PBEsol gives NiTaNb₂W₄ (C2/m) (-2% equibiaxial strain in (001)) a volume of 15.4 Å³/atom.